## isolated Mo adatom on Cu(100) whose top layer contains Mn at a fraction of 1/4
GGA-PBEsol results
remark: the same calculation in r2SCAN+rVV10 missed its lab check on metal adatoms; functionals disagree on its spin; the added element's arrangement is assumed
E_b of the adatom relative to the free atom (negative = bound): -4.321 eV

## single adatom of Mo on the Ru(0001) substrate capped with one pseudomorphic W layer
RPBE results
remark: the same calculation in r2SCAN+rVV10 missed its lab check on metal adatoms; the added element's arrangement is assumed
E_b of the adatom relative to the free atom (negative = bound): -5.081 eV

## a single Cu adatom on Co(0001) under 1.5% of biaxial tension
RPBE results
remark: the same calculation in r2SCAN+rVV10 missed its lab check on metal adatoms
E_b of the adatom relative to the free atom (negative = bound): -2.526 eV

## W adatom on a pseudomorphic monolayer of Au on W(110)
r²SCAN+rVV10 results
remark: this method missed its lab check on metal adatoms; a lower site may have been missed; the adatom is metastable, as it's lower once it enters or rearranges the surface; functionals disagree on its spin; the added element's arrangement is assumed
E_b of the adatom relative to the free atom (negative = bound): -3.494 eV

## a single Rh adatom on Rh(111) with a quarter monolayer of C
r²SCAN+rVV10 results
remark: this method missed its lab check on metal adatoms; the slab's magnetism may be an artefact; the added element's arrangement is assumed
E_b of the adatom relative to the free atom (negative = bound): -6.806 eV

## isolated Ru adatom on Mo(211)
GGA-PBEsol results
remark: the same calculation in r2SCAN+rVV10 missed its lab check on metal adatoms
E_b of the adatom relative to the free atom (negative = bound): -7.361 eV

## a single Ru adatom on Ta(110) with Sb in a quarter of its top layer
r²SCAN+rVV10 results
remark: this method missed its lab check on metal adatoms; probably depends on the cell's size; the added element's arrangement is assumed
E_b of the adatom relative to the free atom (negative = bound): -6.262 eV

## single Si adatom on Si(111), with one H on each top Si atom
r²SCAN+rVV10 results
remark: not checked against measurements; it has partly or wholly broken a bond of the surface
E_b of the adatom relative to the free atom (negative = bound): -2.414 eV

## isolated Mo adatom on Ti(0001)
GGA-PBEsol results
remark: the same calculation in r2SCAN+rVV10 missed its lab check on metal adatoms; the program warned about an electronic state; functionals disagree on its spin
E_b of the adatom relative to the free atom (negative = bound): -5.591 eV

## individual Pd adatom on monolayer graphene
rev-vdW-DF2 results
remark: the same calculation in r2SCAN+rVV10 missed its lab check on metal adatoms
E_b of the adatom relative to the free atom (negative = bound): -1.320 eV

## a single O adatom on Al(111)
RPBE results
remark: not checked against measurements
E_b of the adatom relative to the free atom (negative = bound): -6.929 eV

## individual O adatom on the bare Ta-terminated (0001) face of θ-phase TaN
RPBE results
remark: not checked against measurements
E_b of the adatom relative to the free atom (negative = bound): -7.914 eV

## isolated H adatom on Ir(111)
r²SCAN+rVV10 results
remark: not checked against measurements
E_b of the adatom relative to the free atom (negative = bound): -2.837 eV